Within r2SCAN, MgInAsSe in R3m is found to have an elastic stiffness constant C13 of 30.51 GPa, an elastic stiffness constant C33 of 89.12 GPa, an elastic stiffness constant C44 of 18.08 GPa, a Poisson's ratio (Voigt–Reuss–Hill average) of 0.313, an isotropic aggregate VP of 4.337 km s⁻¹ and a polycrystalline transverse sound velocity of 2.261 km s⁻¹.
Within r2SCAN, Cd3Zn2Te4Se in Cm is found to have an atomic volume of 31.1 Å3/atom.